Q: What does r2SCAN+rVV10 give for NbS2 (space group R-3m)?
A: The partial DOS of Nb 4d states at EF per eV and Nb atom is 1.32 and the partial DOS of S 3p states at EF per eV and S atom is 0.23.

Task: estimate the DFT (r2SCAN) result for lanthanum platinum indium silicide (La2Pt4InSi3) (space group No. 115).
Answer: partial DOS of La 5d states at EF per eV and La atom 0.70, partial DOS of La 4f states at EF per eV and La atom 0.076, partial DOS of Pt 5d states at EF per eV and Pt atom 0.30, partial DOS of In 5s states at EF per eV and In atom 0.037, partial DOS of In 5p states at EF per eV and In atom 0.43 and partial DOS of Si 3p states at EF per eV and Si atom 0.38

Q: What does DFT (r2SCAN) give for Sc4Pt5Zn intermetallic (space group No. 123)?
A: The partial DOS of Sc 3d states at EF per eV and Sc atom is 0.46, the partial DOS of Pt 5d states at EF per eV and Pt atom is 0.24 and the partial DOS of Zn 3d states at EF per eV and Zn atom is 0.004.

Q: What does DFT (r2SCAN) give for RhIr2Zn8 intermetallic (space group No. 71)?
A: The partial DOS of Rh 4d states at EF per eV and Rh atom is 0.39, the partial DOS of Ir 5d states at EF per eV and Ir atom is 0.39 and the partial DOS of Zn 3d states at EF per eV and Zn atom is 0.008.

Task: estimate the DFT (r2SCAN) result for rhodium aluminum silicide (Rh2AlSi) (space group No. 63).
Answer: partial DOS of Rh 4d states at EF per eV and Rh atom 0.38, partial DOS of Al 3p states at EF per eV and Al atom 0.15 and partial DOS of Si 3p states at EF per eV and Si atom 0.18

Task: estimate the DFT (r2SCAN) result for BaLaMg2Rh intermetallic (space group No. 123).
Answer: partial DOS of Ba 5d states at EF per eV and Ba atom 1.03, partial DOS of La 5d states at EF per eV and La atom 0.71, partial DOS of La 4f states at EF per eV and La atom 0.094 and partial DOS of Rh 4d states at EF per eV and Rh atom 0.24

Task: estimate the DFT (r2SCAN) result for La3Rh2Cu4 intermetallic (space group No. 12).
Answer: partial DOS of La 5d states at EF per eV and La atom 0.61, partial DOS of La 4f states at EF per eV and La atom 0.049, partial DOS of Rh 4d states at EF per eV and Rh atom 0.35 and partial DOS of Cu 3d states at EF per eV and Cu atom 0.095

Task: estimate the DFT (r2SCAN) result for Zr2Pt9Bi intermetallic (space group No. 123).
Answer: partial DOS of Zr 4d states at EF per eV and Zr atom 0.26, partial DOS of Pt 5d states at EF per eV and Pt atom 0.21, partial DOS of Bi 6s states at EF per eV and Bi atom 0.095 and partial DOS of Bi 6p states at EF per eV and Bi atom 0.76

Task: estimate the DFT (r2SCAN) result for La3Ru8P8 (space group P4/mmm).
Answer: partial DOS of La 5d states at EF per eV and La atom 0.49, partial DOS of La 4f states at EF per eV and La atom 0.095, partial DOS of Ru 4d states at EF per eV and Ru atom 0.39 and partial DOS of P 3p states at EF per eV and P atom 0.20

Q: What does DFT (r2SCAN) give for BaPd2Pt (space group R-3m)?
A: The partial DOS of Ba 5d states at EF per eV and Ba atom is 0.14, the partial DOS of Pd 4d states at EF per eV and Pd atom is 0.69 and the partial DOS of Pt 5d states at EF per eV and Pt atom is 0.97.

Q: What does DFT (r2SCAN) give for barium platinum aluminum phosphide (Ba2Pt6AlP) (space group No. 166)?
A: The partial DOS of Ba 5d states at EF per eV and Ba atom is 0.15, the partial DOS of Pt 5d states at EF per eV and Pt atom is 0.33, the partial DOS of Al 3p states at EF per eV and Al atom is 0.11 and the partial DOS of P 3p states at EF per eV and P atom is 0.22.

Q: What does DFT (r2SCAN) give for TaW4Si10 (space group I4/mmm)?
A: The partial DOS of Ta 5d states at EF per eV and Ta atom is 0.54, the partial DOS of W 5d states at EF per eV and W atom is 0.25 and the partial DOS of Si 3p states at EF per eV and Si atom is 0.046.

Task: estimate the DFT (r2SCAN) result for Y2Pt4Ga3 intermetallic (space group No. 64).
Answer: partial DOS of Y 4d states at EF per eV and Y atom 0.65, partial DOS of Pt 5d states at EF per eV and Pt atom 0.22, partial DOS of Ga 4s states at EF per eV and Ga atom 0.054 and partial DOS of Ga 4p states at EF per eV and Ga atom 0.36

Task: estimate the DFT (r2SCAN) result for Sr2Au9Zn3 (space group C222).
Answer: partial DOS of Sr 4d states at EF per eV and Sr atom 0.37, partial DOS of Au 5d states at EF per eV and Au atom 0.052 and partial DOS of Zn 3d states at EF per eV and Zn atom 0.006

Task: estimate the DFT (r2SCAN) result for WMo intermetallic (space group No. 8).
Answer: partial DOS of W 5d states at EF per eV and W atom 0.35 and partial DOS of Mo 4d states at EF per eV and Mo atom 0.41

Q: What does r2SCAN+rVV10 give for Y6Si2SbSe3 (space group No. 12)?
A: The partial DOS of Y 4d states at EF per eV and Y atom is 0.29, the partial DOS of Si 3p states at EF per eV and Si atom is 0.087, the partial DOS of Sb 5s states at EF per eV and Sb atom is 0.001, the partial DOS of Sb 5p states at EF per eV and Sb atom is 0.073 and the partial DOS of Se 4p states at EF per eV and Se atom is 0.040.

Q: What does DFT (r2SCAN) give for Ni5CuZn6 intermetallic (space group No. 65)?
A: The partial DOS of Ni 3d states at EF per eV and Ni atom is 0.65, the partial DOS of Cu 3d states at EF per eV and Cu atom is 0.098 and the partial DOS of Zn 3d states at EF per eV and Zn atom is 0.011.

Task: estimate the DFT (r2SCAN) result for Y2NiSn2 (space group C2/m).
Answer: partial DOS of Y 4d states at EF per eV and Y atom 0.89, partial DOS of Ni 3d states at EF per eV and Ni atom 0.55, partial DOS of Sn 5s states at EF per eV and Sn atom 0.019 and partial DOS of Sn 5p states at EF per eV and Sn atom 0.25

Task: estimate the DFT (r2SCAN) result for Ni4Zn3 intermetallic (space group No. 148).
Answer: partial DOS of Ni 3d states at EF per eV and Ni atom 0.77 and partial DOS of Zn 3d states at EF per eV and Zn atom 0.010

Q: What does DFT (r2SCAN) give for Dy2Ni12As7 (space group P-6)?
A: The partial DOS of Dy 5d states at EF per eV and Dy atom is 0.47, the partial DOS of Ni 3d states at EF per eV and Ni atom is 0.60, the partial DOS of As 4s states at EF per eV and As atom is 0.023 and the partial DOS of As 4p states at EF per eV and As atom is 0.29.

Task: estimate the DFT (r2SCAN) result for Pt2AgIn2 intermetallic (space group No. 127).
Answer: partial DOS of Pt 5d states at EF per eV and Pt atom 0.24, partial DOS of Ag 4d states at EF per eV and Ag atom 0.040, partial DOS of In 5s states at EF per eV and In atom 0.065 and partial DOS of In 5p states at EF per eV and In atom 0.31

Task: estimate the DFT (r2SCAN) result for Ca2NiPt4Ge3 (space group P-4m2).
Answer: partial DOS of Ca 3d states at EF per eV and Ca atom 0.29, partial DOS of Ni 3d states at EF per eV and Ni atom 1.35, partial DOS of Pt 5d states at EF per eV and Pt atom 0.48, partial DOS of Ge 4s states at EF per eV and Ge atom 0.043 and partial DOS of Ge 4p states at EF per eV and Ge atom 0.53

Task: estimate the DFT (r2SCAN) result for Pd3NiTiZrHfAs4 (space group No. 6).
Answer: partial DOS of As 4p states at EF per eV and As atom 0.057

Q: What does DFT (r2SCAN) give for La6IrIn2 (space group P-62m)?
A: The partial DOS of La 5d states at EF per eV and La atom is 1.10, the partial DOS of La 4f states at EF per eV and La atom is 0.11, the partial DOS of Ir 5d states at EF per eV and Ir atom is 0.23, the partial DOS of In 5s states at EF per eV and In atom is 0.046 and the partial DOS of In 5p states at EF per eV and In atom is 0.59.